Calculated properties

Calculations on monoclinic Ba2GeS2Te2 (P21/m, monoclinic) with HSE06 + spin-orbit coupling yield an intrinsic Seebeck coefficient at 900 K with DOS scattering of -95 μV K⁻¹.

With r2SCAN + spin-orbit coupling, we obtain for Cu3VSeS3 (R3m) (remark: The undoped crystal's own electrons and holes change the coefficient by 10 μV/K or more up to 10¹⁸ per cm³ at 900 K, and the second set's often at heavier doping and lower temperature too. Those values hang on the gap, and on giving electrons and holes the same relaxation time. r2SCAN usually makes a gap too narrow. HSE06 gives these bands a gap of 1.88 eV) an intrinsic Seebeck coefficient at 600 K with DOS scattering of 865 μV K⁻¹ and an intrinsic Seebeck coefficient at 900 K with DOS scattering of 610 μV K⁻¹.

Calculations on TbH3 (P-3c1) with r2SCAN + spin-orbit coupling (remark: The undoped crystal's own electrons and holes change the coefficient by 10 μV/K or more up to 10¹⁹ per cm³ at 300 K, up to 10¹⁹ at 600 K and up to 10²⁰ at 900 K, and the second set's often at heavier doping and lower temperature too. Those values hang on the gap, and on giving electrons and holes the same relaxation time. r2SCAN can close a real gap. In the DFT code and without spin-orbit coupling, HSE06 gives these bands a gap of 0.27 eV) yield an intrinsic Seebeck coefficient at 300 K with DOS scattering of 43 μV K⁻¹, an intrinsic Seebeck coefficient at 600 K with DOS scattering of 43 μV K⁻¹ and an intrinsic Seebeck coefficient at 900 K with DOS scattering of 40 μV K⁻¹.

Calculations on ScIr3B4 (P63/m) with r2SCAN + spin-orbit coupling (remark: The undoped crystal's own electrons and holes change the coefficient by 10 μV/K or more up to 10²¹ per cm³ at 300 K, up to 10²¹ at 600 K and up to 10²¹ at 900 K, and the second set's often at heavier doping and lower temperature too. Those values hang on the overlap, and on giving electrons and holes the same relaxation time. r2SCAN can close a real gap. HSE06 gives these bands no gap) yield an intrinsic Seebeck coefficient at 300 K with DOS scattering of 30 μV K⁻¹, an intrinsic Seebeck coefficient at 600 K with DOS scattering of 35 μV K⁻¹ and an intrinsic Seebeck coefficient at 900 K with DOS scattering of 24 μV K⁻¹.

Calculations on CaCu2P2 (I4/mmm) with r2SCAN + spin-orbit coupling (remark: The undoped crystal's own electrons and holes change the coefficient by 10 μV/K or more up to 10²¹ per cm³ at 300 K, up to 10²¹ at 600 K and up to 10²¹ at 900 K, and the second set's often at heavier doping and lower temperature too. Those values, of which some even have their sign reversed, hang on the overlap, and on giving electrons and holes the same relaxation time. r2SCAN can close a real gap) yield an intrinsic Seebeck coefficient at 300 K with DOS scattering of 19 μV K⁻¹, an intrinsic Seebeck coefficient at 600 K with DOS scattering of 30 μV K⁻¹ and an intrinsic Seebeck coefficient at 900 K with DOS scattering of 37 μV K⁻¹.

Calculations on rhombohedral BiCaO3 (R3, rhombohedral) with r2SCAN + spin-orbit coupling (remark: The undoped crystal's own electrons and holes change the coefficient by 10 μV/K or more up to 10¹⁹ per cm³ at 900 K, and the second set's often at heavier doping and lower temperature too. Those values hang on the gap, and on giving electrons and holes the same relaxation time. r2SCAN usually makes a gap too narrow. HSE06 gives these bands a gap of 1.66 eV) yield an intrinsic Seebeck coefficient at 600 K with DOS scattering of -865 μV K⁻¹ and an intrinsic Seebeck coefficient at 900 K with DOS scattering of -568 μV K⁻¹.

Calculations on monoclinic Cu2GeHgS3Se (Cm, monoclinic) with HSE06 + spin-orbit coupling yield an intrinsic Seebeck coefficient at 600 K with DOS scattering of -784 μV K⁻¹ and an intrinsic Seebeck coefficient at 900 K with DOS scattering of -514 μV K⁻¹.

Calculations on tetragonal BMg3N3 (P4/mmm, tetragonal) with r2SCAN + spin-orbit coupling (remark: The undoped crystal's own electrons and holes change the coefficient by 10 μV/K or more up to 10¹⁸ per cm³ at 600 K and up to 10¹⁹ at 900 K, and the second set's often at heavier doping and lower temperature too. Those values, of which some even have their sign reversed, hang on the gap, and on giving electrons and holes the same relaxation time. r2SCAN usually makes a gap too narrow. HSE06 gives these bands a gap of 1.26 eV) yield an intrinsic Seebeck coefficient at 600 K with DOS scattering of -518 μV K⁻¹ and an intrinsic Seebeck coefficient at 900 K with DOS scattering of -340 μV K⁻¹.

With r2SCAN + spin-orbit coupling, we obtain for Fe2TiSi (Fm-3m) (remark: The undoped crystal's own electrons and holes change the coefficient by 10 μV/K or more up to 10¹⁸ per cm³ at 600 K and up to 10¹⁹ at 900 K, and the second set's often at heavier doping and lower temperature too. Those values hang on the gap, and on giving electrons and holes the same relaxation time) an intrinsic Seebeck coefficient at 600 K with DOS scattering of 634 μV K⁻¹ and an intrinsic Seebeck coefficient at 900 K with DOS scattering of 423 μV K⁻¹.

With r2SCAN + spin-orbit coupling, we obtain for 2H-CuGaO2 (P63/mmc, hexagonal) (remark: The undoped crystal's own electrons and holes change the coefficient by 10 μV/K or more up to 10¹⁸ per cm³ at 900 K, and the second set's often at heavier doping and lower temperature too. Those values hang on the gap, and on giving electrons and holes the same relaxation time. r2SCAN usually makes a gap too narrow. HSE06 gives these bands a gap of 2.44 eV) an intrinsic Seebeck coefficient at 900 K with DOS scattering of -679 μV K⁻¹.

With r2SCAN + spin-orbit coupling, we obtain for Y2GeTaN5 (Cmc21) (remark: The undoped crystal's own electrons and holes change the coefficient by 10 μV/K or more up to 10¹⁸ per cm³ at 600 K and up to 10¹⁹ at 900 K, and the second set's often at heavier doping and lower temperature too. Those values, of which some even have their sign reversed, hang on the gap, and on giving electrons and holes the same relaxation time. r2SCAN usually makes a gap too narrow. HSE06 gives these bands a gap of 1.14 eV) an intrinsic Seebeck coefficient at 300 K with DOS scattering of -716 μV K⁻¹, an intrinsic Seebeck coefficient at 600 K with DOS scattering of -434 μV K⁻¹ and an intrinsic Seebeck coefficient at 900 K with DOS scattering of -337 μV K⁻¹.

With HSE06 + spin-orbit coupling, we obtain for orthorhombic Bi3Sr2 (Pnna, orthorhombic) an intrinsic Seebeck coefficient at 300 K with DOS scattering of -5 μV K⁻¹, an intrinsic Seebeck coefficient at 600 K with DOS scattering of -6 μV K⁻¹ and an intrinsic Seebeck coefficient at 900 K with DOS scattering of -11 μV K⁻¹.

With HSE06 + spin-orbit coupling, we obtain for orthorhombic CaLiSb (Pnma, orthorhombic) an intrinsic Seebeck coefficient at 600 K with DOS scattering of 786 μV K⁻¹ and an intrinsic Seebeck coefficient at 900 K with DOS scattering of 519 μV K⁻¹.

With r2SCAN + spin-orbit coupling, we obtain for tetragonal BiCa2OSbSr2 (I4mm, tetragonal) (remark: The undoped crystal's own electrons and holes change the coefficient by 10 μV/K or more up to 10¹⁸ per cm³ at 900 K, and the second set's often at heavier doping and lower temperature too. Those values hang on the gap, and on giving electrons and holes the same relaxation time. r2SCAN usually makes a gap too narrow. HSE06 gives these bands a gap of 0.90 eV) an intrinsic Seebeck coefficient at 600 K with DOS scattering of -361 μV K⁻¹ and an intrinsic Seebeck coefficient at 900 K with DOS scattering of -262 μV K⁻¹.

Calculations on monoclinic Ag2GeS2Se2Sr (C2, monoclinic) with HSE06 + spin-orbit coupling yield an intrinsic Seebeck coefficient at 600 K with DOS scattering of -468 μV K⁻¹ and an intrinsic Seebeck coefficient at 900 K with DOS scattering of -226 μV K⁻¹.

Calculations on rhombohedral AgRhSe2 (R-3m, rhombohedral) with HSE06 + spin-orbit coupling yield an intrinsic Seebeck coefficient at 600 K with DOS scattering of -533 μV K⁻¹ and an intrinsic Seebeck coefficient at 900 K with DOS scattering of -401 μV K⁻¹.